Calculated properties

Compound & Symmetry & Case & Theory & Remark & Result \\
\hline
SrAu2GeO4 & I222 & -2% uniaxial strain along [010] & HSE06 & - & theoretical direct gap Eg,dir 2.103 eV; strain energy 2.684 meV atom⁻¹; uniaxial stress (tension positive) -2.403 GPa \\
MnCo3Pt2Ni2 & #115 & external pressure of 4 GPa & PBEsol & - & net magnetization 1.3 μ_B/atom \\
Pb6Se5Te & #164 & - & r2SCAN & doubtful & electron effective mass m* 0.16 m0 \\
GaAl4P4As & #160 & shear strain of +3.6% between the [0001] and [11-20] directions & HSE06 & - & E_onset (α = 10 μm⁻¹) 3.871 eV; 589 nm reflectivity 24.41 %; refractive index at 589 nm 2.953; extinction coefficient at 589 nm 0.000; refractive index at 193 nm 2.311; extinction coefficient at 193 nm 3.040 \\